DFT results

| compound | functional | remark | n-type Schottky barrier height [eV] | p-type Schottky barrier height [eV] |
|---|---|---|---|---|
| Al (100)/LaOF (001) Schottky contact, lattice match 3 | r2SCAN+rVV10 with HSE06 band edges | this method failed a lab check: a barrier's change between two metals on one substrate | 2.13 | 4.26 |
| Pmmn Ag3Sn(100) on C2/m BaBiO3(001) | r2SCAN+rVV10 with HSE06 band edges | this method failed a lab check: a barrier's change between two metals on one substrate | 0.111 | 0.477 |
| I4/m Zr5Te4(110) on Pm-3m PbTiO3(100) | r2SCAN+rVV10 with HSE06 band edges | this method failed a lab check: a barrier's change between two metals on one substrate | 0.0431 | 2.66 |
| Td-MoTe2/GaS monolayer junction | r2SCAN+rVV10 with HSE06 band edges | this method failed a lab check: a barrier's change between two contacts, against spectra | 1.22 | 2.06 |